Computed values

Crystal, Space group, Functional, Result
monoclinic Ge3 Pd1 Sc3, No. 12, DFT (r2SCAN), unscreened Drude plasma frequency ħω_p 2.62 eV; minimum unscreened ħω_p over polarizations 2.24 eV; energy of the lowest plasmon mode 15.84 eV; solar absorptance of an opaque sample 50 %; T_lum (film thickness 10 nm) 27 %; energy width ΔE of the hyperbolic window 0.00 eV
monoclinic La6 S5, No. 12, r2SCAN+rVV10, unscreened Drude plasma frequency ħω_p 2.91 eV; minimum unscreened ħω_p over polarizations 2.35 eV; energy of the lowest plasmon mode 12.00 eV; −Re(ε)/Im(ε) at a wavelength of 633 nm 0.81; solar absorptance of an opaque sample 43 %; T_lum (film thickness 10 nm) 63 %
tetragonal Ge2 Pt2 Y1, No. 129, DFT (r2SCAN), unscreened Drude plasma frequency ħω_p 4.87 eV; minimum unscreened ħω_p over polarizations 3.53 eV; −Re(ε)/Im(ε) at a wavelength of 633 nm 0.32; solar absorptance of an opaque sample 42 %; T_lum (film thickness 10 nm) 40 %; absorptive part ε2 of the interband dielectric function averaged from 800 to 2500 nm 28
Fe8As, I4/mmm, DFT (r2SCAN), unscreened Drude plasma frequency ħω_p 4.05 eV; minimum unscreened ħω_p over polarizations 3.67 eV; energy of the lowest plasmon mode 18.20 eV; −Re(ε)/Im(ε) at a wavelength of 633 nm 0.19; solar absorptance of an opaque sample 37 %; T_lum (film thickness 10 nm) 23 %
monoclinic Bi2 Ga1 Mg3, No. 12, r2SCAN+rVV10, unscreened Drude plasma frequency ħω_p 4.08 eV; minimum unscreened ħω_p over polarizations 3.15 eV; energy of the lowest plasmon mode 13.61 eV; solar absorptance of an opaque sample 40 %; T_lum (film thickness 10 nm) 12 %; energy width ΔE of the hyperbolic window 0.00 eV
Ca6AgIn2, P42/mnm, DFT (r2SCAN), unscreened Drude plasma frequency ħω_p 1.75 eV; minimum unscreened ħω_p over polarizations 1.38 eV; energy of the lowest plasmon mode 10.27 eV; −Re(ε)/Im(ε) at a wavelength of 633 nm 0.92; solar absorptance of an opaque sample 34 %; T_lum (film thickness 10 nm) 39 %
orthorhombic Cu1 La1 Sn2, No. 63, DFT (r2SCAN), unscreened Drude plasma frequency ħω_p 3.09 eV; minimum unscreened ħω_p over polarizations 2.11 eV; energy of the lowest plasmon mode 13.04 eV; −Re(ε)/Im(ε) at a wavelength of 633 nm 0.10; solar absorptance of an opaque sample 41 %; T_lum (film thickness 10 nm) 24 %
cubic Mo1 Ni1 Ti2, No. 225, DFT (r2SCAN), unscreened Drude plasma frequency ħω_p 3.57 eV; energy of the lowest plasmon mode 10.60 eV; −Re(ε)/Im(ε) at a wavelength of 633 nm 0.01; solar absorptance of an opaque sample 36 %; T_lum (film thickness 10 nm) 17 %; absorptive part ε2 of the interband dielectric function averaged from 800 to 2500 nm 62
tetragonal Mo1 V1 W6, No. 123, DFT (r2SCAN), unscreened Drude plasma frequency ħω_p 6.74 eV; minimum unscreened ħω_p over polarizations 6.58 eV; energy of the lowest plasmon mode 15.84 eV; −Re(ε)/Im(ε) at a wavelength of 633 nm 0.01; solar absorptance of an opaque sample 38 %; T_lum (film thickness 10 nm) 19 %
CaGaF6, Fm-3m, DFT (r2SCAN), unscreened Drude plasma frequency ħω_p 1.10 eV; energy of the lowest plasmon mode 1.15 eV; width of the transparent window on the high-energy side of the plasmon 8.64 eV; solar absorptance of an opaque sample 84 %; T_lum (film thickness 10 nm) 99 %; absorptive part ε2 of the interband dielectric function averaged from 800 to 2500 nm 0.96
monoclinic Ag6 Pd1 Y2, No. 12, DFT (r2SCAN), unscreened Drude plasma frequency ħω_p 4.48 eV; minimum unscreened ħω_p over polarizations 4.11 eV; energy of the lowest plasmon mode 9.57 eV; −Re(ε)/Im(ε) at a wavelength of 633 nm 0.45; solar absorptance of an opaque sample 40 %; T_lum (film thickness 10 nm) 35 %
Pt9Al2Sb, P4/mmm, DFT (r2SCAN), unscreened Drude plasma frequency ħω_p 2.40 eV; minimum unscreened ħω_p over polarizations 2.02 eV; energy of the lowest plasmon mode 18.53 eV; solar absorptance of an opaque sample 41 %; T_lum (film thickness 10 nm) 10 %; energy width ΔE of the hyperbolic window 0.00 eV